{"formula": "Mg2Pd3Au", "sg": "Cmmm", "case": "face: (1 3 1)", "xc": "r2SCAN+rVV10", "γ_(131) for the most stable termination [J m-2]": 1.48, "Φ_(131) (most stable termination) [eV]": 4.49}
{"formula": "Si28C3N", "sg": "I-43m", "xc": "B3LYP", "enthalpy of formation [eV per atom]": 0.23}